DFT results

gaseous HfCl3(py), name: trichloro(pyridine)hafnium by ωB97M-V//ωB97X-D3(BJ) (remark: not checked against measurements) => adiabatic ionisation potential (AIP) 5.58 eV
gaseous CClI3, name: chlorotriiodomethane by CCSD(T)//ωB97X-D3(BJ) (remark: not checked against measurements) => ionization energy (adiabatic, cation rearranged) 9.09 eV, E(neutral) − E(anion) with both at the neutral equilibrium geometry 1.29 eV, EA_ad 1.91 eV, VDE (anion) 2.55 eV